Calculated properties

When an As vacancy with added Cl near the Al2O3/As-terminated In0.5Ga0.5As(001) interface (1.1 Å into the In0.5Ga0.5As from its upper (001) interface with Al2O3, arsenic-terminated (interface 1)) is calculated with HISS (remark: one site in one model; one charge is only metastable; the glass itself may hold the carrier; includes a wider rearrangement of the stack; its depth differs with its charge; the same calculation in HSE06 missed its lab check), the E(+2/0) − EV, with EV of In0.5Ga0.5As is 0.87 eV.